RPBE//r2SCAN+rVV10 gives the etch step (*N)3Si(NH2) + HF(g) + NH3(g) → (*N)2SiF(NH2) + *NH + NH3(g) (HF breaking the Si-N back bond, with NH3 as the proton's relay) on amorphous Si3N4 with 4.3 NH2 and 4.3 NH per nm² (at the Si that starts bonded to N at 1.72, N at 1.75, N at 1.77 and N at 1.77 Å, whose 1.77 Å bond breaks, 1.16 nm² cell) (remark: r2SCAN+rVV10 missed its lab check on barriers; a higher saddle may lie on the way; its edge-sharing tetrahedra may be unusually reactive; one patch of a glass that a learned potential made; one site of one small amorphous model; the barrier may be largely the molecule's release from another site; the surface is metastable, as it has a lower form) an E(TS) − E(adsorbed reactants) of 2.17 eV.

ωB97M-V//r2SCAN+rVV10 predicts that the reaction SnH4(g) + H* → SnH3* + H2(g) (exchange with a surface group; the molecule's Sn atom gives one of its own H atoms to the leaving group, and takes the surface's) at a surface Si atom at a step's edge on H/Si(001)-(2×1) with unrebonded SB-type steps (4.73 nm² supercell) (remark: not checked against measurements) has a surface reaction barrier from the adsorbed reactant, E_act of 2.25 eV, an energy of the transition state above the separated reactants of 1.94 eV, an E_a,rev (from adsorbed products) of 2.33 eV and a max(E_j − E_i) over all states i and later states j of the reaction path, including the desorbed state of 2.25 eV.

HSE06-D3(BJ)//r2SCAN+rVV10 gives the etch step *OH + *OH → *O + H2O(g) (H2O forming from OH and a neighbouring OH; once the site has reacted with 2 HCl) on bare monoclinic ZrO2(001) (1.07 nm² cell) (remark: not checked against measurements; the initial surface may have a lower form; the surface is metastable, as it has a lower form) a reaction barrier height of 1.31 eV and a max(E_later − E_earlier) over all pairs of states on the reaction pathway, desorption included of 1.77 eV.

HSE06-D3(BJ)//r2SCAN+rVV10 predicts that the reaction CH3* + H* → CH4(g) (recombinative desorption) at two top atoms that face each other across a trough (In-CH3 and As-H) on otherwise uncovered (110) surface of InAs (1.57 nm² supercell) (remark: r2SCAN+rVV10 missed its lab check on barriers) has a forward activation energy of 0.98 eV and an E_a,rev (from adsorbed products) of 1.99 eV.

RPBE//r2SCAN+rVV10 gives the etch step (*NH)SiF(CH3)2 + HF(g) + H2O(g) → *NH2 + H2O(g) + SiF2(CH3)2(g) (HF breaking the last Si-N back bond, with H2O as the proton's relay) on α-cristobalite SiO2(101) with 4.9 single silanols per nm² (1.63 nm² cell) (remark: r2SCAN+rVV10 missed its lab check on barriers; a higher saddle may lie on the way) an E(TS) − E(adsorbed reactants) of 1.06 eV, a ΔE_TS vs. isolated reactants of 0.24 eV, an E_a,rev (from adsorbed products) of 1.18 eV and a max(E_later − E_earlier) over all pairs of states on the reaction pathway, desorption included of 1.06 eV.

RPBE//r2SCAN+rVV10 predicts that the reaction O-H* + Ti(C5Me5)(OMe)3 → O-Ti(C5Me5)(OMe)2* + MeOH (first ligand exchange) on hydroxylated anatase TiO2(001) surface with a terminal OH density of 4.7 nm⁻² (1.28 nm² supercell) (remark: r2SCAN+rVV10 missed its lab check on barriers; a lower path may exist) has a surface reaction barrier from the adsorbed reactant, E_act of 1.04 eV, an energy of the transition state above the separated reactants of 1.02 eV, an E_a,rev (from adsorbed products) of -0.03 eV and a max(E_j − E_i) over all states i and later states j of the reaction path, including the desorbed state of 1.07 eV.

rev-vdW-DF2//r2SCAN+rVV10 gives the etch step Cl2(g) → Cl (on 1 O) + Cl (on 2 Ga), with the surface's O-Ga formed (Cl2 breaking its Cl-Cl bond) on clean (010) face of beta-Ga2O3 (cell area 1.37 nm²) (remark: not checked against measurements; the surface is metastable, as it has a lower form) an E(TS) − E(adsorbed reactants) of 0.09 eV, a ΔE_TS vs. isolated reactants of -0.71 eV and a backward barrier of 0.69 eV.

RPBE//r2SCAN+rVV10 gives the ligand transfer F* + HCOOH → HCOO* + HF, which hands HCOO to a top Al atom (originally bonded to 2 O and 2 F) on fluorinated α-Al2O3(0001), with 10.2 F per nm² (1.37 nm² cell) (remark: r2SCAN+rVV10 missed its lab check on barriers; a lower path may exist; the starting site has a lower form) a forward activation barrier starting from the adsorbed reactant of 1.41 eV, a ΔE_TS (relative to the separated reactants) of 0.54 eV, a reverse activation barrier relative to the adsorbed products of 0.61 eV and a largest cumulative energy rise from any state to a later one on the reaction and desorption pathway of 1.41 eV.

rev-vdW-DF2//r2SCAN+rVV10 predicts that the ligand transfer Cl* + HCOOH → HCOO* + HCl, which hands HCOO to a top La atom (originally bonded to 8 Cl) on LaCl3(10-10) (1.96 nm² supercell) (remark: r2SCAN+rVV10 missed its lab check on barriers) has a forward activation barrier starting from the adsorbed reactant of 1.26 eV, a ΔE_TS (relative to the separated reactants) of 0.26 eV and a reverse barrier (from the adsorbed state) of 0.79 eV.

ωB97M-V//r2SCAN+rVV10 predicts that the reaction O-H* + SnBr4 → O-SnBr3* + HBr (first ligand exchange) on bixbyite In2O3(111) with a bridging hydroxyl coverage of 3.4 OH/nm² (1.78 nm² supercell) (remark: r2SCAN+rVV10 missed its lab check on barriers; a lower path may exist; the saddle may be that of another motion) has an energy barrier measured from an intermediate of 1.94 eV, an energy of the transition state above the separated reactants of -0.45 eV, a backward barrier from an intermediate of 1.08 eV and a max(E_j − E_i) over all states i and later states j of the reaction path, including the desorbed state of 2.34 eV.

ωB97M-V//r2SCAN+rVV10 gives the ligand transfer F* + HBr → Br* + HF, which hands Br to a top La atom (originally bonded to 9 F) on LaF3(0001) (1.33 nm² supercell) (remark: r2SCAN+rVV10 missed its lab check on barriers; a lower path may exist) a forward activation barrier starting from the adsorbed reactant of 0.06 eV, a ΔE_TS (relative to the separated reactants) of -0.37 eV and a reverse activation barrier relative to the adsorbed products of 0.43 eV.

RPBE//r2SCAN+rVV10 gives the reaction GaCl(g) + NH2* → NH(GaHCl)* (insertion in a surface bond) at a surface In atom on H-terminated InN(0001) apart from the reaction site (θ_H = 0.75 ML, neighbouring In site occupied by H, cell area 1.30 nm²) (remark: not checked against measurements; other bonds change too; the surface rearranged as it relaxed) a ΔE‡ (from the start of the path) of 2.82 eV, an energy of the transition state above the separated reactants of 1.81 eV and a reverse activation barrier E_a(rev) of 1.93 eV.

HSE06-D3(BJ)//r2SCAN+rVV10 predicts that the ligand transfer F* + CF3COOH → CF3COO* + HF, which hands CF3COO to a top Li atom (originally bonded to 5 F) on LiF(100) (1.18 nm² supercell) (remark: r2SCAN+rVV10 missed its lab check on barriers; a lower path may exist; no saddle was found; the barrier may be largely the molecule's release from another site; the ligand ends on another atom) has a forward activation barrier starting from the adsorbed reactant of 0.92 eV.

rev-vdW-DF2//r2SCAN+rVV10 predicts that the etch step (*Ge)GeH2Cl + H(g) → *Ge• + GeH3Cl(g) (H• breaking the last Ge-Ge back bond) on Ge(111) with every top Ge atom bearing a single H (1.25 nm² supercell) (remark: r2SCAN+rVV10 missed its lab check on barriers; semilocal DFT tends to lower or remove radicals' barriers) has a forward activation barrier starting from the adsorbed reactant of 0.01 eV, a ΔE_TS (relative to the separated reactants) of -0.04 eV, a reverse activation barrier relative to the adsorbed products of 1.32 eV and a largest cumulative energy rise from any state to a later one on the reaction and desorption pathway of 0.26 eV.

RPBE//r2SCAN+rVV10 predicts that the ligand transfer Cl* + Hacnac → acnac* + HCl (acnac = 4-iminopent-2-en-2-olate), which hands acnac to a top Cu atom (originally bonded to 3 Cl) on CuCl(110) (1.60 nm² cell) (remark: r2SCAN+rVV10 missed its lab check on barriers; no saddle was found; other bonds change too; the product has a lower form; the whole slab distorted, so it may not be the real surface) has a forward activation barrier starting from the adsorbed reactant of 1.56 eV.

ωB97M-V//r2SCAN+rVV10 predicts that the etch step CF4(g) → CF3 (on 1 O) + F (on 1 W) (CF4 breaking its C-F bond) on m-WO3(001), clean surface (1.08 nm² supercell) (remark: not checked against measurements; a lower path may exist) has a forward activation barrier starting from the adsorbed reactant of 2.67 eV, a ΔE_TS (relative to the separated reactants) of 2.30 eV, a backward barrier from an intermediate of 2.77 eV and an overall activation barrier (maximum energy increase from any state to a subsequent one) of 2.67 eV.

RPBE//r2SCAN+rVV10 gives the reaction CH3* + H* → CH4(g) (recombinative desorption) at two top atoms that face each other across a trough (Ge-CH3 and Sn-H) on Ge(110) surface with its remaining dangling bonds terminated by H (1.36 nm² supercell) (remark: r2SCAN+rVV10 missed its lab check on barriers) a ΔE‡ (from the start of the path) of 1.88 eV and an E_a,rev (from adsorbed products) of 1.64 eV.

r2SCAN+rVV10 gives the reaction CoCp(CO)2 → Co(C5H5)(CO)* + CO* (dissociative adsorption) on unpassivated Re(0001) surface (1.05 nm² supercell) (remark: this method missed its lab check on barriers; no saddle was found; the barrier from the intact adsorbed state is unknown) a ΔE‡ (from the start of the path) of 0.00 eV.

r2SCAN+rVV10 predicts that the etch step (*C)3Si• + BCl3(g) → (*C)3SiCl + BCl2(g) (the dangling bond taking Cl from BCl3) on 4H-SiC(0001) with a single hydrogen atom chemisorbed on each first-layer Si atom (cell area 0.98 nm²) (remark: this method missed its lab check on barriers; on the hexagonally stacked one of this polytype's two terraces; semilocal DFT tends to lower or remove radicals' barriers) has an E(TS) − E(adsorbed reactants) of 0.55 eV, a ΔE_TS vs. isolated reactants of 0.25 eV, an E_a,rev (from adsorbed products) of 0.32 eV and a max(E_later − E_earlier) over all pairs of states on the reaction pathway, desorption included of 0.55 eV.

HSE06-D3(BJ)//r2SCAN+rVV10 gives the reaction In(CH3)2* + H* → InCH3* + CH4(g) (elimination from an adsorbed fragment; the group's CH3 leaves with the other site's H) at two bonded surface atoms (Ga-H and N-In(CH3)2) on otherwise clean GaN(10-10) (1.32 nm² cell) (remark: not checked against measurements; the surface rearranged as it relaxed) a forward activation energy of 2.56 eV and an E_a,rev (from adsorbed products) of 2.30 eV.

HSE06-D3(BJ)//r2SCAN+rVV10 predicts that the ligand transfer F* + CCl4 → Cl* + CFCl3, which hands Cl to a top In atom (originally bonded to 6 F) on InF3(01-12) (1.17 nm² supercell) (remark: r2SCAN+rVV10 missed its lab check on barriers; the saddle may be that of another motion) has a forward activation barrier starting from the adsorbed reactant of 1.22 eV, a ΔE_TS (relative to the separated reactants) of 0.82 eV and a reverse activation barrier relative to the adsorbed products of 1.37 eV.

rev-vdW-DF2//r2SCAN+rVV10 predicts that the reaction O-H* + O-GaEt2* → (O)2GaEt* + C2H6 (later ligand exchange; following O-H* + GaEt3 → O-GaEt2* + C2H6; the grafted Ga is bonded to one O and one OH of the surface) on hydroxylated rutile-SnO2(110) carrying 4.7 terminal OH nm⁻² and 4.7 bridging OH nm⁻² (1.29 nm² supercell) (remark: r2SCAN+rVV10 missed its lab check on barriers; a lower path may exist; other bonds change too; sensitive to the slab's thickness) has a forward activation energy of 1.18 eV and an E_a,rev (from adsorbed products) of 0.71 eV.

r2SCAN+rVV10 predicts that the reaction O-H* + Ti(NMe2)4 → O-Ti(NMe2)3* + HNMe2 (first ligand exchange) on hydroxylated MgO(111), with 13.1 bridging OH per nm² (cell area 0.91 nm²) (remark: this method missed its lab check on barriers; a higher saddle may lie on the way; crowded by its periodic images) has an E(TS) − E(adsorbed reactants) of 0.85 eV, a ΔE_TS (vs. separated reactants) of 0.00 eV, an activation barrier for the reverse reaction, starting from the adsorbed products of 1.21 eV and an overall barrier E_b (biggest climb from any state to a downstream state, up to and including desorption) of 0.85 eV.

HSE06-D3(BJ)//r2SCAN+rVV10 gives the reaction SiH3* → SiH2* + H* (decomposition of an adsorbed fragment; the group's H moves to a surface C atom that is bonded to its site) at the two atoms of one dimer (C-SiH3 and bare C) on otherwise H-terminated diamond(001)-(2×1) surface (1.01 nm² supercell) (remark: r2SCAN+rVV10 missed its lab check on barriers) a forward activation energy of 0.97 eV and a reverse activation barrier E_a(rev) of 1.63 eV.